| formula | functional | remark | log10 k_fwd (s⁻¹) at 200 °C | log10 k_fwd (s⁻¹) at 300 °C | log10 k_fwd (s⁻¹) at 400 °C | log10(k_rev/s⁻¹) at 300 °C, per site at unit coverages |
|---|---|---|---|---|---|---|
| Al(CH3)2Cl2* dissociation into Al(CH3)Cl2* and CH3* on the Al/Ni-terminated NiAl(110) surface | harmonic transition-state theory on r2SCAN+rVV10//rev-vdW-DF2 | the same calculation in rev-vdW-DF2 missed its lab check on barriers; an earlier saddle may be higher; only an estimate, as no saddle converged | 3.8 | 5.2 | 6.2 | 1.5 |